Computed values

We ran ωB97M-V//ωB97X-D3(BJ) on the Rh(CO)4 + CH4 abstraction channel of the gas-phase RhH(CO)4 + CH3 reaction and found that its transmission coefficient κ (Eckart tunneling, highest TS, 100 °C) is 1, its transmission coefficient κ (Eckart tunneling, highest TS, 200 °C) is 1, its transmission coefficient κ (Eckart tunneling, highest TS, 300 °C) is 1 and its transmission coefficient κ (Eckart tunneling, highest TS, 400 °C) is 1.

We ran DFT (r2SCAN) on an ordered alloy with Ge on 1 of 8 Al sites in AlN [P63mc] (wurtzite structure, neutral Al7GeN8 cell of symmetry P3m1, in shear on (10-10) along [-12-10], other stresses relaxed) (remark: run without spin, though a magnetic state lies lower at the highest stress; on a k-mesh that may miss the band edges) and found that its calculated Eg at a shear strain of 0% (highest filled to lowest empty state, 0 if the solute contributes carriers) is 0.00 eV, its calculated Eg at a shear strain of 1.4% (highest filled to lowest empty state, 0 if the solute contributes carriers) is 0.00 eV, its calculated Eg at a shear strain of 2.4% (highest filled to lowest empty state, 0 if the solute contributes carriers) is 0.00 eV, its calculated Eg at a shear strain of 3.5% (highest filled to lowest empty state, 0 if the solute contributes carriers) is 0.00 eV, its calculated Eg at a shear strain of 7% (highest filled to lowest empty state, 0 if the solute contributes carriers) is 0.00 eV and its calculated Eg at a shear strain of 10.5% (highest filled to lowest empty state, 0 if the solute contributes carriers) is 0.00 eV.